Calculated properties

Q: What does DFT-r2SCAN give for a luzonite-type In$_{0.25}$Ga$_{0.75}$P(1 0 0) slab?
A: The surface energy is 1.1 J/m2.

Task: estimate the r²SCAN+rVV10 result for a Ca$_{2}$LaSnN(1 0 1) slab [P4/mmm].
Answer: surface energy 1.1 J/m2

Q: What does DFT-r2SCAN give for a Hg$_{8}$Zn$_{7}$TiO$_{16}$(11$\bar{2}$0) slab [C2/m]?
A: The surface energy is 0.4 J/m2.

Task: estimate the r²SCAN+rVV10 result for the (111) surface of Ca2Sb2O7 [Fd-3m] (remark: may be polar).
Answer: surface energy 1.9 J/m2

Task: estimate the r²SCAN+rVV10 result for a titanium tritelluride(1 0 $\bar{2}$) slab [P2$_{1}$/m].
Answer: surface energy 0.3 J/m2

Task: estimate the DFT-r2SCAN result for an indium gallium zinc oxide(10$\bar{1}$1) slab [R3m] (remark: may be polar).
Answer: surface energy 1.2 J/m2

Q: What does DFT-r2SCAN give for a pseudocubic Si$_{3}$P$_{4}$(2 1 1) slab [P$\bar{4}$3m] (remark: may be polar)?
A: The surface energy is 1.0 J/m2.

Task: estimate the DFT-PBEsol result for a Ta$_{3}$AsTe$_{3}$(10$\bar{1}$0) slab [P6$_{3}$/m].
Answer: surface energy 0.9 J/m2

Task: estimate the DFT-r2SCAN result for an α-yttrium disilicate(0 1 0) slab [P$\bar{1}$].
Answer: surface energy 1.0 J/m2

Task: estimate the r²SCAN+rVV10 result for an ordered BeSn$_{0.5}$Si$_{0.5}$As$_{2}$(1 0 1) slab [I$\bar{4}$] (remark: may be polar).
Answer: surface energy 1.2 J/m2

Task: estimate the DFT-r2SCAN result for a Zn$_{2}$OSe(1 0 3) slab [I$\bar{4}$2d].
Answer: surface energy 0.7 J/m2

Task: estimate the DFT-r2SCAN result for a Ti$_{5}$In$_{2}$C$_{3}$(01$\bar{1}$2) slab [R$\bar{3}$m].
Answer: surface energy 1.9 J/m2

Task: estimate the r²SCAN+rVV10 result for a 4Hb-tantalum diselenide(0001) slab.
Answer: surface energy 0.2 J/m2

Task: estimate the r²SCAN+rVV10 result for a hcp osmium(0001) slab.
Answer: surface energy 3.7 J/m2

Q: What does DFT-r2SCAN give for an Ag$_{2}$MgSiS$_{4}$(0 1 1) slab [Pc]?
A: The surface energy is 0.4 J/m2.

Task: estimate the DFT-r2SCAN result for the (010) surface of Mg7Ta16SbO48 [Fmmm].
Answer: surface energy 1.1 J/m2